Relaxed structures from a DFT study of an O vacancy near the interface of Hf0.5Zr0.5O2/SiO2 on Si(001)

They can include metastable forms and reference structures, such as a clean host or a free molecule. Learned potentials proposed many of the starting structures, and made any amorphous part.

A periodic cell (H4Hf17O129Si122Zr16, charge +1, net moment 1 μB), relaxed in r2SCAN:
288
Lattice="10.8885 0 0 0 10.8885 0 1.0861 -0.355 38.0228" pbc="T T T"
Si 4.141 3.784 0.21
O 8.352 8.139 0.179
Si 9.514 9.279 0.248
Si 1.638 1.807 0.301
Si 2.066 7.057 0.372
Si 4.154 9.4 0.407
Si 7.203 7.045 0.535
Si 7.694 1.86 0.62
Si 9.305 3.677 0.639
Si 2.865 0.105 1.54
Si 0.306 8.168 1.53
Si 5.742 2.738 1.622
Si 3.142 5.447 1.649
Si 8.59 0.034 1.74
Si 0.225 2.813 1.842
Si 8.345 5.445 1.796
Si 5.675 8.263 1.791
Si 4.326 1.371 2.958
Si 9.842 6.831 2.995
Si 1.592 9.573 2.964
Si 6.981 4.111 3.128
Si 1.675 4.191 3.058
Si 4.403 6.804 3.113
Si 7.108 9.617 3.071
Si 9.899 1.329 3.185
Si 5.687 0.05 4.393
Si 8.425 2.726 4.414
Si 3.011 2.756 4.37
Si 0.29 5.515 4.416
Si 2.967 8.207 4.355
Si 8.472 8.195 4.378
Si 0.341 -0.029 4.494
Si 5.71 5.475 4.522
Si 1.685 1.393 5.788
Si 7.048 1.396 5.773
Si 4.32 4.1 5.802
Si 9.805 4.113 5.755
Si 7.122 6.85 5.796
Si 1.625 6.876 5.77
Si 4.343 9.548 5.753
Si 9.803 9.529 5.796
Si 8.42 0.022 7.11
Si 0.277 2.746 7.123
Si 5.705 2.753 7.141
Si 2.967 5.494 7.123
Si 5.72 8.201 7.131
Si 3.018 0.03 7.157
Si 8.46 5.466 7.153
Si 0.265 8.182 7.163
Si 4.378 1.395 8.521
Si 9.775 1.383 8.474
Si 1.618 4.136 8.486
Si 7.064 4.105 8.499
Si 4.35 6.825 8.491
Si 9.802 6.827 8.535
Si 1.629 9.548 8.501
Si 7.084 9.564 8.498
Si 11.11 -0.004 9.831
Si 3.009 2.8 9.832
Si 5.75 0.038 9.87
Si 8.404 2.724 9.855
Si 5.703 5.463 9.863
Si 11.152 5.458 9.885
Si 3.004 8.195 9.859
Si 8.42 8.193 9.877
Si 1.613 1.399 11.077
Si 9.736 4.102 11.202
Si 1.635 6.835 11.222
Si 7.039 6.834 11.228
Si 4.404 9.553 11.202
Si 7.08 1.374 11.29
Si 4.369 4.119 11.275
Si 9.756 9.552 11.271
Si 3.015 0.101 12.409
Si 11.107 2.67 12.441
Si 3.011 5.525 12.611
Si 8.386 5.477 12.584
Si 5.725 8.196 12.638
Si 11.155 8.184 12.586
Si 8.376 -0.026 12.704
Si 5.725 2.74 12.664
Si 1.572 4.055 13.722
Si 1.712 9.621 13.752
Si 4.324 1.326 13.943
Si 9.826 1.341 13.939
Si 9.775 6.83 13.947
Si 7.056 4.136 14.039
Si 4.294 6.933 14.055
Si 7.041 9.497 14.165
Si 2.662 2.526 15.077
Si 10.98 5.195 15.089
Si 0.596 0.193 15.172
Si 8.767 2.983 15.205
Si 3.314 8.784 15.235
Si 5.883 5.777 15.324
Si 5.133 10.412 15.256
Si 8.272 7.861 15.471
O 1.61 1.395 15.621
O 9.888 4.094 15.7
O 7.094 6.776 15.78
H 0.883 5.821 16.17
O 3.079 3.34 16.421
O 8.201 2.21 16.533
O 11.229 10.253 16.57
H 5.411 -0.042 16.656
O 5.133 5.424 16.73
O 2.516 8.654 16.698
O 8.933 8.126 16.961
Si 1.308 9.365 17.544
O 6.481 3.566 17.912
Si 7.868 2.737 18.026
Si 2.598 3.395 17.964
O 10.043 5.932 17.984
O 1.073 3.989 18.081
Si 5.316 4.663 18.134
Si 9.802 7.523 18.201
O 11.243 8.258 18.243
O 9.226 3.498 18.53
O 2.674 1.915 18.587
O 3.829 4.227 18.649
Si 10.509 4.517 18.64
O 1.989 10.266 18.706
O 7.462 1.524 18.991
O 5.931 5.587 19.317
Si 2.066 0.769 19.532
O 9.013 7.743 19.635
O 11.444 1.266 19.898
O 6.64 10.103 19.996
O 10.739 4.78 20.216
Si 7.52 0.567 20.276
O 9.111 0.254 20.472
Si 6.354 5.213 20.833
O 2.925 0.6 20.889
Si 10.382 1.03 21.067
O 7.811 4.587 21.121
Si 9.194 8.012 21.228
Hf 5.98 8.82 21.316
O 5.276 4.163 21.481
O 6.327 6.685 21.539
O 10.37 8.98 21.573
O 7.063 1.234 21.669
O 3.254 5.758 21.721
Zr 9.725 4.487 21.821
O 10.021 2.418 21.905
O 4.134 8.245 21.968
O 7.843 8.593 22.039
O 9.337 6.622 22.113
O 2.831 3.151 22.204
Si 3.883 4.361 22.244
O 1.536 7.68 22.194
O 11.045 0.3 22.36
Si 3.004 7.18 22.428
O 5.403 10.28 22.6
Hf 3.122 1.052 22.796
Zr 0.672 9.231 23.142
O 11.287 4.802 23.186
O 2.564 9.979 23.316
Zr 7.566 6.639 23.358
Hf 6.566 0.869 23.556
O 4.875 1.947 23.601
O 1.582 1.824 23.791
O 3.83 4.578 23.911
O 6.442 5.015 23.888
Hf 10.417 1.564 23.959
O 8.393 1.985 24.038
O 8.84 4.875 23.971
O 3.316 7.183 24.105
O 5.858 7.607 24.116
Hf 1.828 3.832 24.225
Zr 4.426 9.197 24.156
O 11.451 7.831 24.721
Zr 10.404 6.025 24.786
O 8.689 7.458 24.848
O 10.588 10.644 24.777
O 6.233 10.16 24.918
Hf 5.011 5.931 25.049
O 3.702 0.333 25.117
Zr 7.502 3.623 25.081
O 10.96 3.075 25.309
O 1.363 5.472 25.525
O 6.556 1.687 25.583
Zr 4.512 2.223 25.768
O 2.671 3.024 25.978
O 5.564 4.032 26.011
Hf 2.129 7.314 26.06
O 3.686 8.76 26.079
O 6.658 6.291 26.407
O 3.74 6.027 26.594
O 8.597 9.737 26.591
O 9.734 5.982 26.669
Zr 6.807 -0.243 26.797
Hf 8.266 7.58 26.847
Hf 10.505 10.436 26.809
O 1.421 0.782 26.919
O 1.24 9.115 26.917
Zr 3.003 10.477 26.947
O 7.951 3.752 27.004
O 9.891 1.457 27.13
Hf 0.896 2.725 27.211
O 4.667 0.91 27.421
O 6.458 8.827 27.65
Zr 6.444 4.936 27.972
O 1.848 6.856 28.107
O 9.927 7.908 28.107
O 7.235 1.123 28.267
O 10.352 3.913 28.275
O 2.2 3.753 28.426
Hf 8.83 2.502 28.452
O 4.852 3.676 28.555
Zr 3.314 5.461 28.582
O 7.985 6.164 28.642
Hf 9.918 5.856 28.822
O 2.762 9.683 28.927
O 10.587 10.314 28.916
O 5.151 6.427 28.966
Zr 11.696 8.497 29.03
Zr 5.543 1.853 29.287
O 0.881 1.874 29.427
O 7.229 3.438 29.508
Hf 5.69 8.376 29.476
O 5.315 10.49 29.769
O 3.663 1.508 30.01
O 11.028 6.938 30.21
Hf 2.295 2.963 30.329
O 9.221 1.872 30.358
O 2.815 5.063 30.494
O 7.308 8.273 30.465
Zr 10.866 0.481 30.602
Hf 3.48 10.353 30.618
O 9.489 4.671 30.805
O 0.977 9.363 30.948
O 4.336 8.501 31.028
O 5.804 2.41 31.409
Zr 7.86 3.223 31.473
O 1.928 0.891 31.708
O 0.956 3.647 31.82
Si 10.496 4.53 32.048
Si 7.66 8.403 32.031
O 6.979 4.912 32.202
Hf 11.12 7.88 32.195
O 9.885 -0.022 32.289
O 3.517 3.396 32.253
O 9.122 7.837 32.266
O 2.325 7.211 32.358
O 7.424 9.931 32.514
Zr 2.46 5.175 32.597
O 7.851 1.661 32.748
Si 4.807 2.55 32.69
O 11.147 5.83 32.727
O 6.452 7.59 32.845
O 3.115 9.873 32.861
Si 8.462 0.199 32.975
Si 2.65 0.517 33.142
O 9.537 3.698 33.147
O 4.647 5.963 33.084
Hf 3.96 7.986 33.068
O 4.165 1.151 33.19
Si 6.289 5.961 33.185
O 5.572 3.198 34.012
O 11.151 8.697 34.008
O 1.737 0.892 34.393
O 8.578 0.053 34.623
O 2.328 5.168 34.561
O 7.057 5.846 34.636
Si 9.523 3.488 34.778
O 3.292 7.618 34.913
O 10.68 2.468 35.246
O 8.055 2.725 35.236
O 9.172 7.51 35.315
Si 6.254 2.835 35.41
Si 10.7 8.141 35.442
Si 1.394 2.012 35.541
O 9.398 4.914 35.463
Si 8.334 6.164 35.609
Si 2.346 6.448 35.557
Si 7.933 1.009 35.697
O 6.311 1.225 35.705
O 11.71 6.939 35.837
O 5.855 3.713 36.676
O 10.801 9.246 36.659
O 1.765 1.279 36.958
O 2.84 5.914 37.004
O 8.59 0.861 37.11
O 7.735 6.146 37.107
H 5.929 9.583 37.22
H 10.86 3.726 37.315
O 3.97 2.433 37.863
O 4.187 7.886 37.938

A periodic cell (H4Hf17O129Si122Zr16, charge +2), relaxed in r2SCAN:
288
Lattice="10.8885 0 0 0 10.8885 0 1.0861 -0.355 38.0228" pbc="T T T"
O 8.324 8.12 0.248
Si 9.471 9.269 0.237
O 2.879 2.744 0.269
Si 4.032 3.89 0.264
Si 2.013 7.052 0.345
Si 1.609 1.743 0.404
Si 4.121 9.394 0.389
Si 7.523 1.811 0.527
Si 7.214 6.962 0.482
Si 9.203 3.592 0.567
Si 2.847 0.054 1.613
Si 5.696 2.805 1.645
Si 0.257 8.154 1.551
Si 8.489 0.034 1.707
Si 3.032 5.484 1.737
Si 5.643 8.201 1.738
Si 0.098 2.767 1.848
Si 8.335 5.381 1.801
Si 4.288 1.394 2.954
Si 9.8 6.8 2.987
Si 1.543 9.541 2.991
Si 7.045 9.581 3.028
Si 1.566 4.16 3.053
Si 4.351 6.822 3.125
Si 9.784 1.303 3.188
Si 6.942 4.113 3.155
Si 5.643 0.042 4.384
Si 2.941 2.745 4.379
Si 0.223 5.491 4.448
Si 2.921 8.204 4.403
Si 8.414 8.174 4.374
Si 8.358 2.716 4.457
Si 5.654 5.476 4.538
Si 0.264 10.845 4.496
Si 1.614 1.381 5.784
Si 6.99 1.369 5.786
Si 4.261 4.089 5.8
Si 9.743 4.1 5.78
Si 1.578 6.849 5.782
Si 7.065 6.845 5.801
Si 9.746 9.505 5.793
Si 4.298 9.56 5.761
Si 8.371 0.001 7.131
Si 0.224 2.735 7.15
Si 2.959 0.028 7.174
Si 5.644 2.738 7.155
Si 2.92 5.476 7.152
Si 8.399 5.459 7.179
Si 0.213 8.165 7.178
Si 5.671 8.201 7.151
Si 4.319 1.389 8.534
Si 9.724 1.368 8.485
Si 1.571 4.121 8.505
Si 7.007 4.091 8.508
Si 4.305 6.817 8.499
Si 9.749 6.816 8.546
Si 1.579 9.536 8.505
Si 7.035 9.552 8.515
Si 5.7 0.033 9.893
Si 11.064 -0.015 9.854
Si 8.354 2.713 9.879
Si 2.96 2.79 9.867
Si 5.656 5.454 9.888
Si 11.104 5.451 9.908
Si 2.958 8.188 9.878
Si 8.373 8.181 9.906
Si 1.569 1.382 11.095
Si 9.691 4.093 11.214
Si 1.592 6.829 11.233
Si 6.995 6.821 11.246
Si 4.362 9.539 11.213
Si 7.032 1.365 11.308
Si 4.325 4.111 11.295
Si 9.712 9.543 11.286
Si 2.972 0.089 12.443
Si 11.068 2.66 12.474
Si 2.969 5.523 12.635
Si 8.344 5.461 12.62
Si 11.114 8.176 12.611
Si 8.334 -0.035 12.729
Si 5.685 2.736 12.695
Si 5.687 8.19 12.667
Si 1.534 4.055 13.736
Si 1.674 9.604 13.772
Si 4.288 1.316 13.962
Si 9.79 1.324 13.953
Si 9.741 6.818 13.96
Si 7.016 4.122 14.067
Si 4.252 6.932 14.069
Si 7.005 9.49 14.185
Si 2.628 2.532 15.109
Si 10.952 5.192 15.124
Si 0.562 0.182 15.214
Si 8.734 2.962 15.249
Si 3.28 8.782 15.274
Si 5.106 10.416 15.289
Si 5.843 5.775 15.363
Si 8.252 7.853 15.505
O 1.568 1.399 15.614
O 9.858 4.082 15.688
O 7.066 6.77 15.769
H 0.865 5.823 16.191
O 3.058 3.345 16.432
O 8.187 2.181 16.561
O 11.213 10.242 16.596
H 5.396 -0.036 16.683
O 2.49 8.65 16.719
O 5.08 5.45 16.752
O 8.923 8.117 16.968
Si 1.291 9.361 17.595
O 6.491 3.612 17.843
Si 2.586 3.391 17.994
O 10.024 5.922 17.968
Si 7.849 2.75 18.056
O 1.064 3.994 18.072
Si 5.31 4.675 18.159
Si 9.785 7.507 18.229
O 11.229 8.239 18.249
O 9.228 3.492 18.516
O 2.663 1.899 18.573
O 3.829 4.213 18.659
Si 10.503 4.519 18.666
O 1.983 10.269 18.725
O 7.385 1.57 19.021
O 5.942 5.601 19.314
Si 2.074 0.774 19.568
O 8.989 7.746 19.634
O 0.568 1.276 19.916
O 6.635 10.116 19.998
O 10.749 4.801 20.219
Si 7.509 0.58 20.291
O 9.112 0.297 20.407
Si 6.39 5.242 20.839
O 2.951 0.608 20.899
Si 10.368 1.05 21.07
O 7.843 4.594 21.075
Si 9.208 8.038 21.23
Hf 5.994 8.85 21.356
O 5.304 4.191 21.465
O 6.379 6.721 21.519
O 10.415 8.986 21.512
O 7.088 1.232 21.693
O 3.276 5.778 21.697
Zr 9.737 4.504 21.849
O 10.025 2.445 21.892
O 4.142 8.264 21.918
O 9.349 6.645 22.099
O 7.879 8.642 22.052
O 2.877 3.16 22.192
Si 3.91 4.386 22.232
O 1.549 7.69 22.186
O 10.986 0.298 22.367
Si 3.023 7.2 22.41
O 5.38 10.325 22.615
Hf 3.171 1.065 22.822
Zr 0.682 9.241 23.135
O 11.321 4.824 23.169
O 2.566 9.993 23.305
Zr 7.602 6.687 23.375
Hf 6.587 0.879 23.59
O 4.91 1.982 23.626
O 1.595 1.832 23.752
O 6.476 5.054 23.841
O 3.852 4.617 23.889
Hf 10.435 1.564 23.979
O 8.417 1.999 24.031
O 8.874 4.9 23.954
O 3.347 7.219 24.085
O 5.881 7.653 24.078
Hf 1.861 3.842 24.207
Zr 4.426 9.227 24.171
O 11.487 7.848 24.716
Zr 10.446 6.038 24.789
O 8.747 7.488 24.841
O 10.63 10.65 24.789
O 6.255 10.169 24.926
Hf 5.043 5.957 25.015
O 3.717 0.347 25.103
Zr 7.524 3.643 25.055
O 10.995 3.102 25.289
O 1.409 5.487 25.51
O 6.591 1.697 25.593
Zr 4.551 2.237 25.798
O 2.703 3.031 25.947
O 5.599 4.055 25.953
Hf 2.156 7.332 26.063
O 3.713 8.778 26.089
O 6.719 6.291 26.349
O 3.781 6.056 26.563
O 8.631 9.757 26.589
O 9.794 6.002 26.667
Zr 6.826 -0.248 26.814
Hf 8.309 7.597 26.844
Hf 10.532 10.456 26.834
O 1.461 0.801 26.916
O 1.266 9.131 26.932
O 8.003 3.758 26.963
Zr 3.023 10.485 26.969
O 9.935 1.486 27.099
Hf 0.917 2.739 27.189
O 4.722 0.877 27.403
O 6.528 8.788 27.626
Zr 6.495 4.934 27.925
O 1.89 6.875 28.107
O 9.956 7.921 28.122
O 7.292 1.137 28.245
O 10.39 3.929 28.271
O 4.9 3.631 28.44
O 2.232 3.764 28.389
Hf 8.878 2.514 28.452
Zr 3.348 5.472 28.545
O 8.016 6.18 28.605
Hf 9.947 5.864 28.828
O 5.207 6.393 28.92
O 10.599 10.341 28.93
O 2.766 9.708 28.959
Zr 11.704 8.518 29.054
Zr 5.608 1.885 29.248
O 0.89 1.861 29.428
O 7.285 3.474 29.464
Hf 5.783 8.316 29.457
O 5.416 10.451 29.707
O 3.729 1.493 29.953
O 11.07 6.922 30.214
Hf 2.337 2.938 30.265
O 9.235 1.884 30.356
O 2.94 5.071 30.458
O 7.382 8.179 30.467
Hf 3.625 10.354 30.587
Zr 10.866 0.487 30.666
O 9.518 4.687 30.819
O 4.422 8.463 30.982
O 11.763 9.359 30.981
O 5.82 2.555 31.311
Zr 7.902 3.252 31.474
O 1.96 0.852 31.681
O 1.026 3.696 31.694
Si 10.558 4.509 32.03
Si 7.7 8.413 32.03
O 3.434 3.312 32.171
O 7.075 4.946 32.195
Hf 11.147 7.853 32.209
O 2.384 7.202 32.338
O 9.159 7.858 32.322
O 9.859 0.13 32.398
O 7.445 9.966 32.379
Zr 2.496 5.166 32.527
Si 4.801 2.579 32.573
O 7.755 1.723 32.741
O 11.212 5.806 32.729
O 3.186 9.818 32.793
O 4.314 1.06 32.909
O 6.494 7.611 32.87
Si 8.373 0.26 33.009
Si 2.778 0.473 33.05
O 4.726 5.945 33.046
Hf 4.052 7.949 33.019
O 9.768 3.584 33.15
Si 6.369 5.961 33.196
O 5.305 3.292 33.956
O 11.212 8.708 34.017
O 2.067 0.886 34.407
O 2.453 5.168 34.523
O 8.205 0.068 34.636
O 7.176 5.849 34.619
Si 10.012 3.436 34.796
O 3.416 7.613 34.907
O 11.549 2.919 35.158
O 8.829 2.496 35.359
O 9.638 4.903 35.373
O 9.267 7.462 35.363
Si 10.771 8.122 35.431
Si 2.117 2.108 35.487
Si 4.968 2.735 35.463
Si 8.493 6.051 35.547
Si 2.451 6.447 35.508
Si 7.792 1.268 35.627
O 6.18 1.613 35.649
O 11.833 6.969 35.839
O 5.303 3.817 36.678
O 10.821 9.217 36.683
O 1.983 1.361 36.951
O 2.877 5.885 36.994
O 8.136 0.792 37.141
O 7.883 5.981 37.07
H 5.853 9.613 37.206
H 10.81 3.69 37.287
O 4.118 7.903 37.97

A periodic cell (H4Hf17O129Si122Zr16, charge +2, net moment 2 μB), relaxed in r2SCAN:
288
Lattice="10.8885 0 0 0 10.8885 0 1.0861 -0.355 38.0228" pbc="T T T"
Si 4.146 3.786 0.197
O 8.352 8.143 0.2
Si 9.515 9.28 0.237
Si 1.635 1.81 0.288
Si 2.067 7.055 0.358
Si 4.157 9.403 0.397
Si 7.203 7.044 0.527
Si 7.696 1.861 0.608
Si 9.308 3.681 0.632
Si 2.865 0.108 1.534
Si 0.308 8.168 1.525
Si 5.746 2.74 1.618
Si 3.144 5.448 1.643
Si 8.593 0.036 1.734
Si 0.225 2.815 1.839
Si 8.347 5.445 1.795
Si 5.675 8.265 1.786
Si 4.327 1.373 2.948
Si 1.677 4.193 3.048
Si 9.845 6.833 2.985
Si 1.592 9.576 2.954
Si 6.981 4.113 3.123
Si 4.402 6.807 3.103
Si 7.11 9.619 3.061
Si 9.898 1.333 3.178
Si 5.688 0.053 4.388
Si 8.424 2.729 4.414
Si 3.012 2.756 4.366
Si 0.29 5.515 4.412
Si 2.966 8.21 4.352
Si 8.473 8.196 4.374
Si 0.34 -0.028 4.49
Si 5.708 5.477 4.518
Si 9.805 4.115 5.749
Si 4.344 9.551 5.743
Si 1.684 1.394 5.78
Si 7.048 1.395 5.767
Si 4.321 4.101 5.796
Si 1.626 6.876 5.762
Si 7.121 6.851 5.787
Si 9.804 9.53 5.789
Si 8.42 0.021 7.11
Si 0.276 2.747 7.123
Si 5.705 2.754 7.141
Si 2.967 5.494 7.124
Si 5.72 8.202 7.13
Si 3.018 0.03 7.156
Si 8.459 5.467 7.152
Si 0.265 8.182 7.162
Si 4.377 1.396 8.516
Si 9.774 1.383 8.469
Si 1.618 4.136 8.482
Si 7.064 4.106 8.495
Si 4.351 6.826 8.485
Si 9.8 6.828 8.528
Si 1.629 9.549 8.495
Si 7.082 9.563 8.493
Si 11.109 -0.004 9.835
Si 3.008 2.799 9.837
Si 5.748 0.039 9.874
Si 8.403 2.724 9.861
Si 5.703 5.463 9.868
Si 11.151 5.46 9.887
Si 3.004 8.196 9.862
Si 8.418 8.192 9.881
Si 1.613 1.396 11.075
Si 9.735 4.105 11.199
Si 1.635 6.836 11.218
Si 7.038 6.834 11.229
Si 4.405 9.549 11.199
Si 7.077 1.373 11.29
Si 4.368 4.119 11.275
Si 9.754 9.552 11.268
Si 3.013 0.1 12.422
Si 11.108 2.67 12.452
Si 3.01 5.527 12.616
Si 8.385 5.474 12.599
Si 11.152 8.182 12.592
Si 8.373 -0.029 12.71
Si 5.724 2.741 12.674
Si 5.726 8.197 12.65
Si 1.571 4.06 13.723
Si 1.711 9.614 13.752
Si 4.324 1.325 13.949
Si 9.826 1.336 13.935
Si 7.053 4.133 14.045
Si 9.777 6.828 13.951
Si 4.288 6.937 14.055
Si 7.04 9.498 14.171
Si 2.659 2.532 15.09
Si 10.983 5.195 15.106
Si 0.594 0.187 15.187
Si 8.766 2.973 15.224
Si 5.877 5.778 15.342
Si 3.311 8.787 15.254
Si 5.136 10.419 15.271
Si 8.277 7.859 15.488
O 1.604 1.396 15.609
O 9.889 4.088 15.688
O 7.095 6.774 15.768
H 0.889 5.821 16.183
O 3.072 3.345 16.427
O 8.206 2.196 16.541
O 11.231 10.244 16.573
H 5.422 -0.035 16.668
O 5.119 5.439 16.738
O 2.512 8.652 16.704
O 8.937 8.122 16.966
Si 1.307 9.361 17.565
O 6.489 3.582 17.869
Si 7.863 2.739 18.036
Si 2.595 3.393 17.979
O 10.042 5.926 17.975
O 1.072 3.991 18.08
Si 5.318 4.665 18.142
Si 9.801 7.513 18.217
O 11.243 8.249 18.245
O 9.229 3.495 18.521
O 2.672 1.907 18.581
O 3.834 4.221 18.65
Si 10.509 4.516 18.655
O 1.99 10.268 18.709
O 7.429 1.542 19.001
O 5.94 5.583 19.317
Si 2.07 0.771 19.547
O 9.005 7.737 19.636
O 11.449 1.269 19.902
O 6.636 10.105 19.992
O 10.738 4.786 20.222
Si 7.515 0.568 20.28
O 9.112 0.268 20.441
Si 6.361 5.216 20.841
O 2.934 0.6 20.893
Si 10.376 1.034 21.065
O 7.816 4.582 21.111
Si 9.192 8.015 21.232
Hf 5.98 8.828 21.326
O 5.279 4.167 21.48
O 6.337 6.691 21.536
O 10.378 8.978 21.552
O 7.073 1.227 21.678
O 3.256 5.758 21.718
Zr 9.722 4.488 21.836
O 10.017 2.422 21.9
O 4.134 8.245 21.96
O 7.848 8.605 22.042
O 9.334 6.625 22.113
O 2.839 3.148 22.203
Si 3.885 4.363 22.246
O 1.537 7.68 22.188
O 11.026 0.296 22.359
Si 3.005 7.18 22.425
O 5.394 10.289 22.603
Hf 3.131 1.053 22.808
Zr 0.67 9.229 23.137
O 11.289 4.804 23.186
O 2.559 9.979 23.313
Zr 7.567 6.649 23.367
Hf 6.568 0.87 23.567
O 4.881 1.955 23.609
O 1.58 1.823 23.783
O 3.83 4.582 23.91
O 6.445 5.021 23.886
Hf 10.415 1.562 23.962
O 8.393 1.99 24.039
O 8.842 4.878 23.967
O 3.317 7.186 24.101
O 5.857 7.613 24.112
Hf 1.829 3.831 24.225
Zr 4.422 9.199 24.158
O 11.452 7.83 24.716
Zr 10.406 6.025 24.791
O 10.588 10.643 24.777
O 8.694 7.461 24.851
O 6.231 10.161 24.921
Hf 5.011 5.933 25.047
O 3.698 0.336 25.11
Zr 7.502 3.625 25.082
O 10.961 3.075 25.307
O 1.365 5.471 25.526
O 6.56 1.687 25.59
Zr 4.515 2.226 25.775
O 2.671 3.022 25.975
O 5.564 4.035 26.006
Hf 2.129 7.314 26.058
O 3.685 8.761 26.079
O 6.659 6.29 26.404
O 3.741 6.028 26.593
O 8.595 9.737 26.592
O 9.734 5.98 26.67
Zr 6.805 -0.245 26.802
Hf 10.503 10.436 26.808
O 1.419 0.783 26.919
Hf 8.265 7.581 26.851
O 1.238 9.114 26.915
Zr 3 10.478 26.945
O 7.95 3.751 27.005
O 9.89 1.458 27.128
Hf 0.894 2.725 27.209
O 4.667 0.905 27.419
O 6.462 8.82 27.651
Zr 6.443 4.936 27.971
O 1.846 6.854 28.106
O 9.926 7.906 28.108
O 7.234 1.12 28.271
O 10.351 3.91 28.276
O 2.2 3.75 28.425
Hf 8.829 2.501 28.45
O 4.852 3.668 28.548
Zr 3.312 5.46 28.578
O 7.984 6.163 28.642
Hf 9.916 5.854 28.821
O 2.76 9.681 28.923
O 10.586 10.313 28.915
O 5.149 6.422 28.966
Zr 11.696 8.496 29.027
Zr 5.542 1.85 29.286
O 0.88 1.872 29.428
O 7.226 3.435 29.51
Hf 5.692 8.371 29.476
O 5.312 10.483 29.766
O 3.663 1.505 30.012
O 11.026 6.937 30.212
Hf 2.295 2.96 30.326
O 9.219 1.87 30.36
O 2.813 5.063 30.492
O 7.309 8.269 30.467
Zr 10.864 0.479 30.6
Hf 3.478 10.349 30.613
O 9.487 4.669 30.805
O 0.98 9.362 30.946
O 4.335 8.496 31.028
O 5.805 2.403 31.412
Zr 7.859 3.218 31.47
O 1.928 0.889 31.71
O 0.957 3.647 31.819
Si 10.498 4.53 32.044
Si 7.659 8.402 32.032
O 6.982 4.908 32.205
Hf 11.118 7.878 32.186
O 9.887 -0.026 32.29
O 3.517 3.396 32.251
O 9.121 7.836 32.274
O 2.324 7.21 32.359
O 7.422 9.93 32.516
Zr 2.46 5.175 32.589
Si 4.805 2.548 32.689
O 11.146 5.829 32.727
O 7.854 1.66 32.758
O 6.451 7.588 32.848
O 3.12 9.871 32.861
Si 8.463 0.196 32.973
Si 2.651 0.513 33.141
O 9.541 3.697 33.148
O 4.645 5.96 33.085
Hf 3.962 7.985 33.061
O 4.16 1.156 33.205
Si 6.288 5.958 33.182
O 5.57 3.202 34.012
O 11.157 8.693 34.007
O 1.732 0.879 34.394
O 8.581 0.047 34.625
O 2.322 5.163 34.56
O 7.056 5.843 34.638
Si 9.524 3.488 34.774
O 3.295 7.617 34.916
O 8.057 2.724 35.239
O 10.678 2.468 35.257
O 9.175 7.508 35.325
Si 6.258 2.835 35.402
Si 10.704 8.137 35.435
Si 1.392 2.009 35.527
O 9.399 4.91 35.471
Si 2.347 6.446 35.547
Si 8.335 6.161 35.602
Si 7.933 1.009 35.689
O 6.311 1.228 35.709
O 11.715 6.942 35.852
O 5.86 3.713 36.675
O 10.798 9.246 36.657
O 1.761 1.287 36.957
O 2.843 5.909 37
O 8.584 0.86 37.11
O 7.736 6.146 37.106
H 5.931 9.588 37.214
H 10.868 3.744 37.316
O 3.972 2.436 37.872
O 4.188 7.888 37.942
